Simulation summary

gaseous FeCl2(CO)4, name: tetracarbonyldichloroiron; ωB97M-V without VV10//ωB97X-D3(BJ); μ 0.00 D
gaseous AlH3(PMe3), name: trihydrido(trimethylphosphine)aluminium; ωB97M-V without VV10//ωB97X-D3(BJ); μ 5.95 D